Computed values

(11-20) 180° domain wall in wurtzite Al0.667Ga0.333N, armchair polarity-inversion boundary, single sample of random alloy occupancy over 240 sites
functional: r2SCAN+rVV10
mean Al bond length inside a domain: 1.891 angstrom
mean Ga bond length inside a domain: 1.941 angstrom
mean Al bond length at the domain wall: 1.884 angstrom
mean Ga bond length at the domain wall: 1.936 angstrom

rutile cell of 8 TiO2 formula units with 2 Ti replaced with Al and 1 O atom removed, most stable configuration found, (110)-oriented film, +1% in-plane biaxial strain, Cm symmetry
functional: r2SCAN+rVV10
remark: not checked against measurements
mean Al–X distance (X = bonded atom): 1.883 angstrom
minimum bond length around Al: 1.785 angstrom
Al effective coordination number: 5.4
largest deviation of Al from its ideal lattice site: 0.29 angstrom
mean Ti–X distance (X = bonded atom): 1.936 angstrom
minimum bond length around Ti: 1.757 angstrom

rutile TiO2 with 2 Al for Ti and 1 O vacancy in 16 formula units, lowest arrangement found, (110) film clamped to the lattice of SnO2, space group P1
functional: r2SCAN+rVV10
remark: not checked against measurements; the rutile cell can't hold a distortion that may lower it; for one orientation of the dopants
mean Al–X distance (X = bonded atom): 1.947 angstrom
minimum bond length around Al: 1.905 angstrom
Al effective coordination number: 5.8
largest deviation of Al from its ideal lattice site: 0.13 angstrom
mean Ti–X distance (X = bonded atom): 1.914 angstrom
minimum bond length around Ti: 1.749 angstrom

corundum Al2O3, fully optimized at 0 GPa, R-3c space group
functional: r2SCAN+rVV10
remark: not checked against measurements; the corundum cell's phonons weren't tested
mean Al–X distance (X = bonded atom): 1.899 angstrom
Al effective coordination number: 5.8

(21-30) 180° domain wall in wurtzite AlP, stepped IDB* (a kink each 2½ cells), propagating through movement of those kinks, under +3% c-plane biaxial strain
functional: r2SCAN+rVV10
mean Al bond length inside a domain: 2.406 angstrom
mean Al bond length at the domain wall: 2.402 angstrom
average Al bond length at the saddle point of domain-wall motion: 2.398 angstrom

the 180° domain wall on (10-10) in wurtzite Al0.796Sc0.204N, the zigzag inversion boundary IDB*, one random arrangement of 216 sites
functional: r2SCAN+rVV10
mean Al bond length inside a domain: 1.902 angstrom
mean Sc bond length inside a domain: 2.067 angstrom
mean Al bond length at the domain wall: 1.895 angstrom
mean Sc bond length at the domain wall: 2.088 angstrom

(11-20) 180° domain wall in wurtzite Al0.750Gd0.250N, armchair polarity-inversion boundary, single sample of random alloy occupancy over 240 sites
functional: r2SCAN+rVV10
mean Al bond length inside a domain: 1.928 angstrom
mean Gd bond length inside a domain: 2.261 angstrom
mean Al bond length at the domain wall: 1.923 angstrom
mean Gd bond length at the domain wall: 2.265 angstrom

(31-40) 180° domain wall in wurtzite AlN, IDB*, kink density 1 per 3.5 cells, wall displacement via kink migration
functional: r2SCAN+rVV10
mean Al bond length inside a domain: 1.889 angstrom
mean Al bond length at the domain wall: 1.883 angstrom
average Al bond length at the saddle point of domain-wall motion: 1.881 angstrom

perovskite-phase CaTiO3 with La occupying 2 of the Ca sites and Al occupying 2 of the Ti sites in 8 formula units, space group P1, single quasi-random configuration, relaxed stress-free cell
functional: r2SCAN+rVV10
remark: not checked against measurements
mean Al–X distance (X = bonded atom): 1.912 angstrom
minimum bond length around Al: 1.884 angstrom
Al effective coordination number: 6
largest deviation of Al from its ideal lattice site: 0.03 angstrom
largest deviation of O from its ideal lattice site: 0.49 angstrom

the 180° domain wall on (11-20) in wurtzite Al0.167Sc0.417Ga0.417N, the armchair inversion boundary, one random arrangement of 240 sites
functional: r2SCAN+rVV10
mean Al bond length inside a domain: 1.913 angstrom
mean Sc bond length inside a domain: 2.081 angstrom
mean Ga bond length inside a domain: 1.967 angstrom
mean Al bond length at the domain wall: 1.911 angstrom
mean Sc bond length at the domain wall: 2.082 angstrom
mean Ga bond length at the domain wall: 1.963 angstrom

(10-10) 180° domain wall in wurtzite Al0.917Lu0.083N, inversion domain boundary of zigzag IDB* type, one randomly generated alloy arrangement with 216 sites
functional: r2SCAN+rVV10
mean Al bond length inside a domain: 1.899 angstrom
mean Lu bond length inside a domain: 2.132 angstrom
mean Al bond length at the domain wall: 1.893 angstrom
mean Lu bond length at the domain wall: 2.172 angstrom

perovskite SrTiO3 with 1 Al for Ti and 1 Ta for Ti in 8 formula units, lowest arrangement found, stress-free, space group Pm
functional: r2SCAN+rVV10
remark: not checked against measurements
mean Al–X distance (X = bonded atom): 1.934 angstrom
minimum bond length around Al: 1.932 angstrom
Al effective coordination number: 6
largest deviation of Al from its ideal lattice site: 0.02 angstrom
largest deviation of O from its ideal lattice site: 0.28 angstrom